{"formula": "Ni2B (nickel boride)", "sg": "I4/mcm", "case": "calculated at 300 K", "xc": "r2SCAN", "frequency at 50% cumulative lattice thermal conductivity [cm⁻¹]": 124, "frequency at 90% cumulative lattice thermal conductivity [cm⁻¹]": 240}
{"formula": "SrZnB2O5", "sg": "C2", "case": "calculated at 300 K", "xc": "r2SCAN", "frequency at 50% cumulative lattice thermal conductivity [cm⁻¹]": 50, "frequency at 90% cumulative lattice thermal conductivity [cm⁻¹]": 129}
{"formula": "SrHCl", "sg": "P4/nmm", "case": "calculated at 600 K", "xc": "r2SCAN", "frequency at 50% cumulative lattice thermal conductivity [cm⁻¹]": 78, "frequency at 90% cumulative lattice thermal conductivity [cm⁻¹]": 147}
{"formula": "KCaBe2(BO3)2F", "sg": "P-31c", "case": "at 300 K", "xc": "r2SCAN", "frequency at 50% cumulative lattice thermal conductivity [cm⁻¹]": 91, "frequency at 90% cumulative lattice thermal conductivity [cm⁻¹]": 385}
{"formula": "HfTeO5", "sg": "C2/c", "case": "calculated at 600 K", "xc": "r2SCAN", "frequency at 50% cumulative lattice thermal conductivity [cm⁻¹]": 85, "frequency at 90% cumulative lattice thermal conductivity [cm⁻¹]": 230}
{"formula": "BaBiO(AsO4)", "sg": "P-1", "case": "calculated at 300 K", "xc": "r2SCAN", "frequency at 50% cumulative lattice thermal conductivity [cm⁻¹]": 34, "frequency at 90% cumulative lattice thermal conductivity [cm⁻¹]": 166}
{"formula": "TmPtSb (thulium platinum antimonide)", "sg": "F-43m", "case": "calculated at 300 K", "xc": "r2SCAN", "frequency at 50% cumulative lattice thermal conductivity [cm⁻¹]": 57, "frequency at 90% cumulative lattice thermal conductivity [cm⁻¹]": 128}
{"formula": "Y2SnSe4 (yttrium tin selenide)", "sg": "C2/m", "case": "calculated at 300 K", "xc": "r2SCAN+rVV10", "frequency at 50% cumulative lattice thermal conductivity [cm⁻¹]": 35, "frequency at 90% cumulative lattice thermal conductivity [cm⁻¹]": 127}
{"formula": "CrZr3S8", "sg": "R-3m", "case": "at 600 K", "xc": "r2SCAN+rVV10", "frequency at 50% cumulative lattice thermal conductivity [cm⁻¹]": 35, "frequency at 90% cumulative lattice thermal conductivity [cm⁻¹]": 105}
{"formula": "CaTiTeO6", "sg": "P-31c", "case": "calculated at 600 K", "xc": "r2SCAN", "frequency at 50% cumulative lattice thermal conductivity [cm⁻¹]": 71, "frequency at 90% cumulative lattice thermal conductivity [cm⁻¹]": 195}
{"formula": "Ba2ZnSbN", "sg": "P2_1/m", "case": "calculated at 300 K", "xc": "r2SCAN+rVV10", "frequency at 50% cumulative lattice thermal conductivity [cm⁻¹]": 41, "frequency at 90% cumulative lattice thermal conductivity [cm⁻¹]": 92}
{"formula": "SrAgAs", "sg": "P-62m", "case": "at 300 K", "xc": "r2SCAN", "frequency at 50% cumulative lattice thermal conductivity [cm⁻¹]": 38, "frequency at 90% cumulative lattice thermal conductivity [cm⁻¹]": 137}